{"formula": "TaVNi", "sg": "Amm2", "xc": "r2SCAN", "volume [Å³ per atom]": 14}